Formula	Symmetry	System	Functional	Remark	Surface energy [J/m²]
Pt3Ag2	I4/mmm	(110) surface, 7.8 Å film	HISS	doubtful: it includes the strain energy of another functional's geometry	1.5
manganese mononitride(110) slab	I4/m	15.8 Å film	hybrid DFT (HSE06)	doubtful: it includes the strain energy of another functional's geometry	0.9
CoAl12(001) slab	Im-3	3.7 Å film	optPBE-vdW	doubtful: it includes the strain energy of another functional's geometry	1.0
NiAgF2(11-20) slab	R-3m	8.7 Å film	AM05	doubtful: it includes the strain energy of another functional's geometry	0.6